Formula; Space group; System; Theory; Remark; Result
Ag2SnSTe2; P3m1; -; r²SCAN; without LO-TO splitting; top optical phonon 198 cm-1
Ru6Cd5P; Immm; -; r²SCAN; -; "density of states within about 0.4 eV of the Fermi level 0.796 states/eV per atom; spin polarisation near the Fermi level -19.50 %; largest spin moment on one atom 1.181 μB"
CrFCl2; Immm; +2% biaxial strain in the (001) plane; DD-r²SCANH; -; calculated band gap 4.09 eV
NbPt; Pmma; -; r²SCAN; -; "transverse speed of sound in a polycrystal 2.751 km/s; elastic Debye temperature 361.6 K"
In4AlP3SbAs; Cm; P1 order with 67% unlike pairs; vdW-DF2; doubtful: it includes the strain energy of another functional's geometry; energy of formation -0.21 eV/atom
tetragonal Au3AgIn3Sb2; I-4m2, #119; -2% equibiaxial strain in (110); GGA-PBEsol; -; "density of states within about 0.2 eV of the Fermi level 0.282 states/eV per atom; mean in-plane stress, positive in tension -1.391 GPa"
monoclinic RbLiCuAs; P21/m, #11; +2% equibiaxial strain in (001); DSH; -; calculated smallest direct gap 2.065 eV
trigonal AuPd2CuSn2; P3m1, #156; -; PET-OMat-S (machine-learned potential); without LO-TO splitting; top optical phonon 161 cm-1
Mn3FeCo2Ni6; Pmm2; +2% biaxial strain in the (001) plane, other dimensions held; r²SCAN; doubtful: it relaxed to a cell whose proportions differ from the given one's by over 8%; net moment 1.84 μB/atom
monoclinic Cu4AlInS6; Cm, #8; uniaxially strained by -2% along [001]; HSE06; -; volume 19.1 Å³/atom
orthorhombic RbZnAuTe2; Cmme, #67; +2.4% equibiaxial strain in (010); r²SCAN; -; "energy relative to the unstrained cell 3.541 meV/atom; mean in-plane stress, positive in tension 0.727 GPa"
cubic Hf3Al; Pm-3n, #223; same cell size and shape as Nb3Al; GGA-PBEsol; -; "Poisson's ratio (Hill average) 0.321; longitudinal speed of sound in a polycrystal 4.672 km/s; transverse speed of sound in a polycrystal 2.398 km/s; elastic Debye temperature 310.9 K"